Simulation summary

Formula  Space group  Functional  Remark  Maximum magnetic moment on an individual atom [μB]  Magnetic polarization J [T]  Energy change from FM to the most stable non-FM ordering [meV per magnetic atom]
Pr₂NpO₄Se  R3̄m, no. 166  r2SCAN+U  4f moments left out; the magnetic order is undecided  2.70  0.25  0.0